Computed values

PBEsol gives the band of the antisymmetric deformation of CH3 bonded to C (2 modes per cell) at the reacting site after the step O-SiMe3* + ZnEt2 → O-ZnEt* + SiMe3Et (earlier: SiMe3(NMe2) binds at O-H and loses NMe2 as HNMe2) on Q³ α-cristobalite SiO2(101) surface (4.9 SiOH nm⁻²) (1.6 nm² per periodic cell) (remark: such values missed their lab check in r2SCAN+rVV10; the product may have lower forms) an intensity-weighted mean harmonic frequency of 1425 cm-1.